Computed values

compound; symmetry; functional; absolute value of the nuclear quadrupole coupling constant of aluminum [MHz]; highest NQR transition frequency for Al [MHz]
orthorhombic EuAlF₅; Immm, No. 71; r2SCAN; 8.43; 2.26